{"formula": "ScGe2", "sg": "Cmcm", "xc": "r²SCAN", "∂P_a/∂T at constant strain at room temperature [MPa/K]": 4.2, "b-axis thermal pressure coefficient at room temperature [MPa/K]": 2.9, "thermal pressure coefficient along the c axis at room temperature [MPa/K]": 4.0}
{"formula": "η-AuSn4", "sg": "Ccce, #68", "xc": "r²SCAN", "∂P_a/∂T at constant strain at room temperature [MPa/K]": 3.9, "b-axis thermal pressure coefficient at room temperature [MPa/K]": 3.2, "thermal pressure coefficient along the c axis at room temperature [MPa/K]": 3.7}
{"formula": "Sc5Ti3N8", "sg": "R-3m, #166", "xc": "r²SCAN", "∂P_a/∂T at constant strain at room temperature [MPa/K]": 5.4, "b-axis thermal pressure coefficient at room temperature [MPa/K]": 5.4, "thermal pressure coefficient along the c axis at room temperature [MPa/K]": 5.3}
{"formula": "infinite-layer CaCuO2", "xc": "r²SCAN", "∂P_a/∂T at constant strain at room temperature [MPa/K]": 4.7, "b-axis thermal pressure coefficient at room temperature [MPa/K]": 4.7, "thermal pressure coefficient along the c axis at room temperature [MPa/K]": 5.3}
{"formula": "Hf3Si2", "sg": "P4/mbm, #127", "xc": "r²SCAN", "∂P_a/∂T at constant strain at room temperature [MPa/K]": 3.2, "b-axis thermal pressure coefficient at room temperature [MPa/K]": 3.2, "thermal pressure coefficient along the c axis at room temperature [MPa/K]": 2.9}
{"formula": "Ba2CuO3", "sg": "Immm", "xc": "r²SCAN", "∂P_a/∂T at constant strain at room temperature [MPa/K]": 3.1, "b-axis thermal pressure coefficient at room temperature [MPa/K]": 4.0, "thermal pressure coefficient along the c axis at room temperature [MPa/K]": 3.1}
{"formula": "RuIn3", "sg": "P42/mnm, #136", "xc": "r²SCAN", "∂P_a/∂T at constant strain at room temperature [MPa/K]": 2.4, "b-axis thermal pressure coefficient at room temperature [MPa/K]": 2.4, "thermal pressure coefficient along the c axis at room temperature [MPa/K]": 2.1}
{"formula": "CaMgGeO4 olivine", "xc": "r²SCAN", "∂P_a/∂T at constant strain at room temperature [MPa/K]": 2.7, "b-axis thermal pressure coefficient at room temperature [MPa/K]": 3.0, "thermal pressure coefficient along the c axis at room temperature [MPa/K]": 2.9}